Compound  Symmetry  Case  Functional  Remark  Result
SiO2(101) (α-cristobalite, single SiOH: 4.9 nm⁻²)  -  Hf atom (in C6H20HfLaN3O2; bonded to O and 3 N) of the adsorbed product of the step La-O-H* + Hf(NMe2)4 → La-O-Hf(NMe2)3* + HNMe2 (earlier: LaCp3 binds at O-H and loses Cp as CpH, then H2O replaces the grafted group's Cp with OH, releasing CpH (twice)), 0.61 nm⁻² coverage  r2SCAN ΔSCF on r2SCAN+rVV10 geometries  its lab check passed, but had no case like this; its calibration, in a metal, may not carry over; the product may have lower forms; less sure, as electrons probably drifted into a level that the hole pulls down; less sure for a transition metal in a compound  core-level Hf 4f7/2 binding energy (from the vacuum level of the adsorbate-free surface, calibrated to one measured line) 20.61 eV
layer of Zn adatoms on the (111) surface of Ni  -  supercell area of 0.85 nm²  rev-vdW-DF2  -  work function (1.2 per nm²) 4.83 eV; mean Bader charge per adsorbate (1.2 per nm²) 0.24 e; work function (11.8 per nm²) 4.64 eV; mean Bader charge per adsorbate (11.8 per nm²) 0.11 e; work function (14.2 per nm²) 4.71 eV; mean Bader charge per adsorbate (14.2 per nm²) 0.10 e
Si  -  carbon–carbon defect pair (C(Si)–C(i)), charge 0, spin 1, about D2d symmetry, nucleus: Si with 4 Si at 2.34 to 2.36 Å, 3.95 Å from the atom with the most spin, mean of 4 alike  PBEsol on HSE06 geometries  the isotropic part lacks core polarization  isotropic ²⁹Si hyperfine coupling a 0.12 MHz; axial ²⁹Si hyperfine coupling b (A∥ = a + 2b) -0.14 MHz
the reaction CHCHCHCHC* + O* → CCHCHCHC* + OH* on Co(0001)  -  -  harmonic transition-state theory on rev-vdW-DF2  this method missed its lab check on barriers; the program warned about an electronic state  log10 of the forward rate constant in s⁻¹ (200 °C, per site at unit coverages) 3.0; log10 of the forward rate constant in s⁻¹ (300 °C, per site at unit coverages) 4.8; log10 of the forward rate constant in s⁻¹ (400 °C, per site at unit coverages) 6.1; log10 of the backward rate constant in s⁻¹ (300 °C, per site at unit coverages) 4.1
Al0.67Sc0.33N, layered hexagonal, buckling suppressed by constraint, Lu dopant on 4.17% of cation sites  -  stress-free, Al30Sc16Lu2N48 SQS supercell, one configuration  r2SCAN+rVV10  -  effective coordination number of N 4.5; mean bond length of N 2.025 Å
a-In-Ga-O (cation ratio In:Ga = 1:5)  -  Ga atom (bonded to 5 O at 1.82 to 2.13 Å), no defects, quench #1  DFT-r2SCAN  such values missed their lab check; a learned potential made the glass  quadrupole coupling C_Q of ⁷¹Ga 13.4 MHz; field-gradient asymmetry η 0.81
gas-phase dissociative ionization e⁻ + thiophene → C4H3S (SMILES [c]1ccsc1) + H⁺ + 2 e⁻  -  -  B2GP-PLYP-D3(BJ)//ωB97X-D3(BJ)  not checked against measurements  thermochemical threshold energy at 0 K 18.47 eV
amorphous InGaZnO4 with a low mass density of 4.75 g cm⁻³  -  O atom (bonded to 1 In, 1 Ga and 1 Zn at 1.87 to 2.20 Å), no defects, quench #7  HSE06 on r2SCAN geometries  such values missed their lab check; a learned potential made the glass  quadrupole coupling C_Q of ¹⁷O -3.05 MHz
bare (111) face of Pt  -  one impact of a neutral 14.3 eV Xe atom, θ_i = 45° from the normal, impact parameters b_1 = 0.44 Å and b_2 = 1.89 Å (both top-layer Pt), T_s = 0 K, depth = 0 at the topmost host atom, negative above  r2SCAN molecular dynamics  one trajectory, not a mean  kinetic energy of the slab (at 276.3 fs) 1.87 eV
Ru(0001) (clean surface)  -  surface Ru atom (bonded to 9 Ru, and to Si of the adsorbate; level with the adsorbate-free surface's top heavy atom) beside reacted SiH3 (split into SiH (on Ru) and 2 × H (on Ru)), 0.99 nm⁻² coverage  r2SCAN+rVV10  other products may be lower  shortest bond length Ru-Ru 2.59 Å; longest bond length Ru-Ru 2.84 Å; bond length Ru-Si (to the adsorbate) 2.35 Å
HfO2  Pca21  vacancy of Hf next to a vacancy of O, in its lowest form at each charge  DFT-HSE06  the supercell may bias an open shell's anisotropy; not checked against measurements  lowest principal value of the elastic dipole (positive if it expands the crystal) (charge -3, Fermi level at the valence band top) 2.5 eV; middle principal value of the elastic dipole (positive if it expands the crystal) (charge -3, Fermi level at the valence band top) 13.3 eV; highest principal value of the elastic dipole (positive if it expands the crystal) (charge -3, Fermi level at the valence band top) 14.9 eV
MoP  P-6m2  free-standing 1.13 nm thick (11-20) film, 7 atomic layers, 300 K, current along [0001]  DFT-r2SCAN  not checked against measurements; magnetic here, unlike the bulk, perhaps spuriously; functionals differ widely on its moments  ballistic conductance per width 6.76 G₀/nm; ballistic conductance per cross-sectional area 0.462 ×10¹⁵ S/m²; ratio to the bulk's ballistic conductance per area 0.630; ratio to the bulk's conductivity (at the same constant relaxation time) 0.364; share of the ballistic conductance in the majority spin channel 57 %
Sr-Hg compound Sr3Hg2  P4/mbm  r2SCAN-optimized geometry  DFT-PBEsol  a lower, magnetic state may exist  mean Fermi velocity 3.81 ×10⁵ m/s
t-phase Hf0.5Zr0.5O2 (space group P42/nmc) with 6.25 cation% Sn  -  stress-free, Hf15Zr15Sn2O64 SQS supercell, one configuration  r2SCAN+rVV10  -  effective coordination number of O 3.2; mean bond length of O 2.136 Å
gas-to-solid reaction forming one NbSi2(s) from NbBr5(g) and 13/4 SiH3N(CH3)2(g), with 5/4 SiBr4(g), 13/4 CH3NCH2(g) and 13/2 H2(g) as by-products  -  -  ωB97M-V with measured sublimation enthalpies and rev-vdW-DF2's formation energy of the solid  this method missed its lab check  reaction enthalpy at 298 K 1.11 eV
O vacancy with added N near the amorphous HfO2/amorphous InGaZn4O7 interface  -  at a depth of 1.8 Å in amorphous InGaZn4O7 from interface 1  DFT-r2SCAN  one site in one model; not checked against measurements  binding energy (positive if bound) relative to a free N atom (charge 0 before and after) 3.82 eV